Simulation summary

Task: estimate the DFT-r2SCAN result for MoNi2Pt (I4/mmm).
Answer: crystallographic density Dx 13.18 g/cc, average nearest-neighbor distance 2.622 Å, lattice constant a 3.743 Å, length of lattice vector c 7.346 Å and shortest Pt nearest-neighbor distance 2.622 Å